Computed values

[r2SCAN meta-GGA] lanthanum palladium silicide La2Pd6Si [No. 166], (10-14) slab: work function = 4.0 eV
[r²SCAN+rVV10] samarium silver antimonide Sm5Ag2Sb [No. 140], (1 0 3) slab: surface energy = 1.2 J/m²
[r²SCAN+rVV10] KTl3F4 [P4/nmm]: density = 7.44 g/cm³, energy above competing phases = 28 meV/atom, cohesive energy = 3.57 eV/atom
[r2SCAN meta-GGA] Ti6Al2O [Fm-3m], (110) surface: surface energy = 2.3 J/m²